DFT results

Compound; Symmetry; System; Functional; Surface energy γ [J/m2]
Sc2RuBi; No. 123; (110) surface plane, 4.6-Å-thick slab; GGA-PBEsol; 1.3